Simulation summary

| crystal | system | functional | remark | result |
|---|---|---|---|---|
| Al in place of one Ti atom 1.3 Å below the Si-terminated C49-TiSi2(021) surface | axes a < c < b, Al relaxes off the site | RPBE on rescaled rev-vdW-DF2 geometries | the same calculation in rev-vdW-DF2 missed its lab check on pure metals; the real surface would probably be partly covered by its own adatoms | substitutional formation energy E$_{form}$ (Al supplied by solid aluminum, Ti removed to solid titanium) 2.16 eV |
| C substituting for one Si atom at a depth of 3.8 Å in Co/Si-terminated CoSi$_{2}$(110) | - | BEEF-vdW on rescaled rev-vdW-DF2 geometries | the same calculation in rev-vdW-DF2 missed its lab check on pure metals | substitution energy of C for Si (C referenced to gas-phase CH$_{4}$ minus 2 H$_{2}$, Si to solid Si) 3.82 eV |
| Ga_Al point defect in the uppermost plane of the Al-terminated (110) facet of γ-TiAl | reference cell for Miller indices: 4 atoms | r2SCAN+rVV10 on rescaled rev-vdW-DF2 geometries | the same calculation in rev-vdW-DF2 missed its lab check on pure metals; the slab may have a lower magnetic state | substitution energy of Ga for Al (Ga referenced to gas-phase GaH$_{3}$ minus 3/2 H$_{2}$, Al to solid Al) -1.83 eV; energy change on moving the impurity to this site from an equivalent site 5.5 Å below the surface -0.08 eV |
| tantalum incorporated at one Al lattice site 4.7 Å beneath the Al-terminated (001) surface of CuAl$_{2}$ (θ) | - | RPBE on rescaled rev-vdW-DF2 geometries | the same calculation in rev-vdW-DF2 missed its lab check on pure metals | substitutional formation energy E$_{form}$ (Ta supplied by solid tantalum, Al removed to solid aluminum) 0.44 eV |
| Rh(100) with one top-layer Rh atom replaced by In | - | RPBE on rescaled rev-vdW-DF2 geometries | the same calculation in rev-vdW-DF2 missed its lab check on pure metals | substitution energy of In for Rh (In referenced to gas-phase InH$_{3}$ minus 3/2 H$_{2}$, Rh to solid Rh) -3.26 eV; energy change on moving the impurity to this site from an equivalent site 3.7 Å below the surface -1.40 eV |
| single Hf-for-Si substitution in the terminating Co/Si plane of CoSi(100) | - | rev-vdW-DF2 | this method missed its lab check on pure metals; the clean slab may be magnetic | substitutional formation energy E$_{form}$ (Hf supplied by solid hafnium, Si removed to solid silicon) 0.15 eV |
| Si-terminated Mo$_{3}$Si(110) with one Mo atom 2.4 Å below the surface replaced by Zn | - | BEEF-vdW on rescaled rev-vdW-DF2 geometries | the same calculation in rev-vdW-DF2 missed its lab check on pure metals | substitutional formation energy E$_{form}$ (Zn supplied by solid zinc, Mo removed to solid molybdenum) 1.50 eV; energy change on moving the impurity to this site from an equivalent site 4.1 Å below the surface -0.20 eV |
| substitutional Ag on one Si site 4.2 Å below the Si-terminated TaSi$_{2}$(10$\bar{1}$2) surface | - | r2SCAN+rVV10 on rescaled rev-vdW-DF2 geometries | the same calculation in rev-vdW-DF2 missed its lab check on pure metals | substitutional formation energy E$_{form}$ (Ag supplied by solid silver, Si removed to solid silicon) 2.52 eV |
| Sc in place of one Ru atom 4.3 Å below the Al-terminated RuAl(100) surface | - | rev-vdW-DF2 | this method missed its lab check on pure metals | substitutional formation energy E$_{form}$ (Sc supplied by solid scandium, Ru removed to solid ruthenium) 0.17 eV |
| Mg in place of one Ni atom 0.3 Å below the Ni/Si-terminated NiSi(111) surface | axes b < a < c, Mg relaxes off the site | r2SCAN+rVV10 on rescaled rev-vdW-DF2 geometries | the same calculation in rev-vdW-DF2 missed its lab check on pure metals | reaction energy for substituting Mg for Ni, consuming solid Mg and forming ferromagnetic solid Ni 0.66 eV; energy change on moving the impurity to this site from an equivalent site 4.0 Å below the surface -2.04 eV |
| substitutional F on the Si site 2.3 Å below the Mo/Si-terminated (110) surface of tetragonal MoSi$_{2}$ | - | BEEF-vdW on rescaled rev-vdW-DF2 geometries | the same calculation in rev-vdW-DF2 missed its lab check on pure metals | reaction energy for substituting F for Si, consuming HF(g) and yielding ½ H$_{2}$(g) and Si(s) 3.52 eV; energy change on moving the impurity to this site from an equivalent site 4.5 Å below the surface 0.04 eV |
| Si-terminated NbSi$_{2}$(10$\bar{1}$2) with one Nb atom 1.2 Å below the surface replaced by Mg | - | BEEF-vdW on rescaled rev-vdW-DF2 geometries | the same calculation in rev-vdW-DF2 missed its lab check on pure metals | substitutional formation energy E$_{form}$ (Mg supplied by solid magnesium, Nb removed to solid niobium) 1.15 eV; energy change on moving the impurity to this site from an equivalent site 4.1 Å below the surface -1.82 eV |